DFT results

## YScIr (Pnma), (001) surface, 17.1 Å film
PBEsol results
workfunction: 3.1 eV

## CsF6HgRb (#156), Li(i)⁰, 27-atom cell, chemical potentials of the pure elements
PBEsol results
energy of formation: -5.1 eV

## CrFe6Mn3Mo2 (#71)
PBEsol results
bulk modulus: 249 GPa

## La3Pt7Ag2 (C2/m)
r2SCAN results
density of electronic states g(E) within roughly 0.4 eV on either side of the Fermi level: 0.529 states/eV per atom

## ScTeS (Cmcm)
HSE06 results
density of electronic states g(E) within roughly 0.4 eV on either side of the Fermi level: 0.196 states/eV per atom

## CuLa3O6 (#36), V(O)⁰ (site 2 of 4), 40-atom cell, chemical potentials of the pure elements
MACE-MPA-0 (machine-learned potential) results
energy of formation: 0.7 eV

## FeNb2V3 (#194)
r2SCAN results
cell parameter a: 5.005 Å
cell parameter along the c axis: 8.006 Å
density: 7.544 g/cm3
mean nearest-neighbour (NN) spacing: 2.597 Å
shortest interatomic distance: 2.471 Å

## CdCu2GeSSe3 (#8)
HSE06 results
remark: doubtful: it includes the strain energy of another functional's geometry
mixing energy relative to Cu2CdGeSe4 and Cu2CdGeS4 in the I-42m structure: 3.341 meV/atom

## MoTa (#129), Mo(Ta)⁰ (next to 5 Mo and 9 Ta), 32-atom simulation cell
r²SCAN+rVV10 results
density of electronic states g(E) within roughly 0.4 eV on either side of the Fermi level: 0.641 states/eV per atom

## SnZnSeTe (P63mc), sheet, 1 layer
optB86b-vdW+U results
remark: doubtful
ionization energy: 6.2 eV

## CuV5 (010) (#65), 12.0 Å thin film
HSE06 results
calculated E_gap: 0.0 eV

## KS3Tl (#9), P(S) (next to 2 S), 1 out of 24
r²SCAN+rVV10 results
net spin magnetisation per cell: 1 Bohr magnetons
largest atomic spin magnetic moment: 0.230 Bohr magnetons